Computed values

crystal & system & method & remark & result \\
\hline
gas-phase reaction SiCp(OMe)3 → SiCp(OMe)2 + OMe & - & CCSD(T)//PBE0-D3(BJ) & not checked against measurements & bond dissociation energy at 298 K (as an enthalpy) 514.2 kJ mol⁻¹ \\
gas-phase reaction Ti(CF3)(OMe)3 → Ti(CF3)(OMe)2 + OMe & - & PBE0-D3(BJ) & not checked against measurements; a species has a lower, rearranged form & bond dissociation energy at 298 K (as an enthalpy) 389.3 kJ mol⁻¹; reaction entropy at 298 K and 1 bar 176 J/(mol K) \\
gas-phase reaction ZnMe2(OMe2) → ZnMe2 + Me2O & - & ωB97M(2)//PBE0-D3(BJ) & not checked against measurements & bond dissociation energy at 298 K (as an enthalpy) 25.8 kJ mol⁻¹ \\
the gas-phase reaction InCl2(OPh) → InCl2 + OPh & - & CCSD(T)//PBE0-D3(BJ) & not checked against measurements & bond dissociation energy at 298 K (as an enthalpy) 223.2 kJ mol⁻¹ \\
the gas-phase reaction MoCpEt(CO)3 → MoEt(CO)3 + Cp & - & r²SCAN-D4//PBE0-D3(BJ) & not checked against measurements & bond dissociation energy at 298 K (as an enthalpy) 348.9 kJ mol⁻¹ \\
gas-phase reaction Co(acac)(C2H4)2 → Co(C2H4)2 + acac & acac: acetylacetonato & ωB97M(2)//PBE0-D3(BJ) & not checked against measurements; far from the other functionals; a ground state's spin is unsure & bond dissociation energy at 298 K (as an enthalpy) 282.9 kJ mol⁻¹ \\
gas-phase reaction FeCpEt(CO)2 → FeCpEt(CO) + CO & - & CCSD(T)//PBE0-D3(BJ) & a ground state's spin is unsure; a large T1 diagnostic & bond dissociation energy at 298 K (as an enthalpy) 124.4 kJ mol⁻¹ \\
gas-phase reaction BMe2(dmp) → BMe2 + dmp & dmp: 3-dimethylaminopropyl & ωB97M(2)//PBE0-D3(BJ) & not checked against measurements & bond dissociation energy at 298 K (as an enthalpy) 497.0 kJ mol⁻¹ \\
the gas-phase reaction LaCl2(NCO) → LaCl2 + NCO & - & CCSD(T)//PBE0-D3(BJ) & not checked against measurements & bond dissociation energy at 298 K (as an enthalpy) 505.6 kJ mol⁻¹ \\
gas-phase reaction MoO2Cl2(AsH3) → MoO2Cl2 + AsH3 & - & ωB97M(2)//PBE0-D3(BJ) & this method missed its lab check & bond dissociation energy at 298 K (as an enthalpy) 12.9 kJ mol⁻¹ \\
gas-phase reaction NbOF3 → NbOF2 + F & - & ωB97M(2)//PBE0-D3(BJ) & not checked against measurements & bond dissociation energy at 298 K (as an enthalpy) 600.7 kJ mol⁻¹ \\
gas-phase reaction SiF3(O2CH) → SiF3 + O2CH & - & ωB97M(2)//PBE0-D3(BJ) & not checked against measurements & bond dissociation energy at 298 K (as an enthalpy) 525.4 kJ mol⁻¹ \\
gas-phase reaction ZnCl(OPh) → ZnCl + OPh & - & r²SCAN-D4//PBE0-D3(BJ) & not checked against measurements & bond dissociation energy at 298 K (as an enthalpy) 268.6 kJ mol⁻¹ \\
gas-phase reaction PCl2(OH) → PCl2 + OH & - & CCSD(T)//PBE0-D3(BJ) & not checked against measurements & bond dissociation energy at 298 K (as an enthalpy) 402.5 kJ mol⁻¹ \\
gas-phase reaction In(CH2SiMe3)Cl2 → InCl2 + CH2SiMe3 & - & r²SCAN-D4//PBE0-D3(BJ) & not checked against measurements & bond dissociation energy at 298 K (as an enthalpy) 244.6 kJ mol⁻¹ \\
gas-phase reaction SnCl(NH2)3 → Sn(NH2)3 + Cl & - & ωB97M(2)//PBE0-D3(BJ) & - & bond dissociation energy at 298 K (as an enthalpy) 385.2 kJ mol⁻¹ \\
the gas-phase reaction SeMe(iPr) → SeMe + iPr & - & PBE0-D3(BJ) & - & bond dissociation energy at 298 K (as an enthalpy) 240.6 kJ mol⁻¹; reaction entropy at 298 K and 1 bar 175 J/(mol K) \\
gas-phase reaction AsH2(OEt) → AsH2 + OEt & - & CCSD(T)//PBE0-D3(BJ) & not checked against measurements & bond dissociation energy at 298 K (as an enthalpy) 281.4 kJ mol⁻¹ \\
gas-phase reaction POCl3 → PCl3 + O & - & CCSD(T)//PBE0-D3(BJ) & not checked against measurements & bond dissociation energy at 298 K (as an enthalpy) 507.2 kJ mol⁻¹ \\
gas-phase reaction Cu(nacnac)(NH3) → Cu(nacnac) + NH3 & nacnac: N,N'-dimethyl-2,4-pentanediiminato & ωB97M-V//PBE0-D3(BJ) & this method missed its lab check & bond dissociation energy at 298 K (as an enthalpy) 69.9 kJ mol⁻¹; reaction free energy at 298 K and 1 bar 36 kJ mol⁻¹; reaction free energy at 500 K and 1 bar 11 kJ mol⁻¹; reaction free energy at 700 K and 1 bar -14 kJ mol⁻¹ \\
gas-phase reaction Hf(SiH3)(NMe2)3 → Hf(NMe2)3 + SiH3 & - & r²SCAN-D4//PBE0-D3(BJ) & not checked against measurements & bond dissociation energy at 298 K (as an enthalpy) 281.4 kJ mol⁻¹ \\
gas-phase reaction TaCl4(NHMe) → TaCl4 + NHMe & - & r²SCAN-D4//PBE0-D3(BJ) & not checked against measurements & bond dissociation energy at 298 K (as an enthalpy) 318.1 kJ mol⁻¹ \\
the gas-phase reaction TiCl3(Me-amd) → TiCl3 + Me-amd & Me-amd: N,N'-dimethylacetamidinato & ωB97M-V//PBE0-D3(BJ) & not checked against measurements; unsure, as CCSD(T) disagrees & bond dissociation energy at 298 K (as an enthalpy) 322.0 kJ mol⁻¹; reaction free energy at 298 K and 1 bar 270 kJ mol⁻¹; reaction free energy at 500 K and 1 bar 233 kJ mol⁻¹; reaction free energy at 700 K and 1 bar 196 kJ mol⁻¹ \\
the gas-phase reaction TiCl3(OCH2CF3) → TiCl3 + OCH2CF3 & - & PBE0-D3(BJ) & not checked against measurements & bond dissociation energy at 298 K (as an enthalpy) 369.0 kJ mol⁻¹; reaction entropy at 298 K and 1 bar 172 J/(mol K) \\